{"compound": "La3Sc2GaTe9", "space_group": "P31m, no. 157", "method": "r2SCAN meta-GGA", "remark": "doubtful: it includes the strain energy of another functional's geometry", "excess enthalpy over a mechanical mixture of P3m1 LaScTe3 and P3m1 LaGaTe3 [meV atom⁻¹]": 1.278}